Relaxed structures from a DFT study of these cases:
- perovskite CaTiO3 with 2 Hf for Ti in 8 formula units; one quasi-random cell, stress-free
- perovskite CaHfO3; stress-free

They can include metastable forms, forms that only their symmetry keeps from distorting, and reference structures, such as a clean host or a free molecule. Many lattices were held, and may come from another functional. Learned potentials proposed many of the starting structures, and made any amorphous part.

A crystal, started in the perovskite structure (Ca4HfTi3O12), relaxed in PBEsol with the lattice free:
{"group": "P2_1", "cell": {"a": 7.69, "b": 7.72, "c": 7.706, "beta": 91.37}, "sites": [["Ca", "2a", 0.2121, 0.5046, 0.2577], ["Ca", "2a", 0.2272, 0.502, 0.7837], ["Ca", "2a", 0.2589, 0.9961, 0.7262], ["Ca", "2a", 0.2732, 0.9965, 0.2209], ["Hf", "2a", 0.4985, 0.249, 0.4993], ["O", "2a", 0.0256, 0.0014, 0.0409], ["O", "2a", 0.0407, 0.7858, 0.7526], ["O", "2a", 0.0424, 0.2115, 0.7509], ["O", "2a", 0.0622, 0.4936, 0.5239], ["O", "2a", 0.24, 0.7998, 0.4577], ["O", "2a", 0.2403, 0.1876, 0.4575], ["O", "2a", 0.2489, 0.2906, 0.0427], ["O", "2a", 0.2498, 0.7173, 0.0444], ["O", "2a", 0.4501, 0.0062, 0.9621], ["O", "2a", 0.4544, 0.6985, 0.7589], ["O", "2a", 0.4567, 0.3091, 0.7572], ["O", "2a", 0.4621, 0.4993, 0.4235], ["Ti", "2a", 0.0025, 0.2523, 0.0064], ["Ti", "2a", 0.0052, 0.26, 0.508], ["Ti", "2a", 0.4995, 0.24, 0.9963]]}
